an extra H atom at an interstitial site in an amorphous Al2O3 stack between TiN(001) electrodes, O-enriched by 5.2 per nm² (in the electrode, 3.2 Å from interface 1, 8.6×10¹³ cm⁻²) was studied in DFT-PBEsol (remark: one site in one model; not checked against measurements), where its formation energy at the electrode's Fermi level (against H2 molecules) equals 2.08 eV.